Crystal	System	Functional	Remark	Result
clean monoclinic HfO2(-111) surface	Cl atom (in Cl4Si2; bonded to Si; one of 2 alike) of reacted Si2Cl6 (split into Cl4Si2 (on Hf and O) and 2 × Cl (on Hf)), 0.76 nm⁻² coverage	r2SCAN+rVV10	other products may be lower	bond length Cl-Si 2.02 Å; height above the adsorbate-free surface's top heavy atom 3.0 Å
pristine p(2×2)-reconstructed Si(100) with buckled dimers	Cl atom (bonded to Si of the surface) of the adsorbed product of the step SiMe3Cl → SiMe3* + Cl*, 0.85 nm⁻² coverage	r2SCAN+rVV10	the product may have lower forms	bond length Cl-Si (to the surface) 2.09 Å; height above the adsorbate-free surface's top heavy atom 1.6 Å
bare Ru(0001)	Cl atom (bonded to Si, and to Ru of the surface; one of 2 alike) of intact adsorbed Si2Cl6, coverage 0.99 per nm²	r2SCAN+rVV10	at best metastable, as a reacted form is lower	bond length Cl-Si 2.07 Å; bond length Cl-Ru (to the surface) 2.61 Å; height above the adsorbate-free surface's top heavy atom 2.6 Å
NiSi(010) (clean surface, Pnma indexing, b = shortest axis)	Cl atom (bonded to Si, and to Ni of the surface) of intact adsorbed SiMe3Cl, 0.89 nm⁻² coverage	r2SCAN+rVV10	the thin slab distorts; the surface is metastable, as it has a lower form; at best metastable, as a reacted form is lower	bond length Cl-Si 2.13 Å; bond length Cl-Ni (to the surface) 2.44 Å; height above the adsorbate-free surface's top heavy atom 2.5 Å
bare Cu(111) surface	Cl atom (in C3H7Cl2Si; bonded to Si, and to Cu of the surface) of reacted Si(nPr)Cl3 (split into C3H7Cl2Si (on Cu) and Cl (on Cu)), 1.14 nm⁻² coverage	r2SCAN+rVV10	other products may be lower	bond length Cl-Si 2.14 Å; bond length Cl-Cu (to the surface) 2.66 Å; height above the adsorbate-free surface's top heavy atom 2.7 Å